Formula & Space group & System & Method & Calculated energy gap [eV] & experiment \\
\hline
HfZrO$_{4}$ & - & isolated sheet & DFT-HSE06 & 6.22 & - \\
Ba$_{3}$SrMg$_{2}$P$_{3}$Cl$_{3}$ & Cm & - & DFT-HSE06 & 0.74 & - \\
Lu & P6$_{3}$/mmc & (0001) surface, film thickness 16.4 Å & PBE+D3(BJ)+SOC & 0.00 & bulk Lu (P63/mmc): band gap = 0 eV (a metal, no gap) \\
B1 ScN & - & (110) surface, film thickness 8.0 Å & RPBE & 0.00 & bulk ScN (Fm-3m): band gap = 0.9 eV \\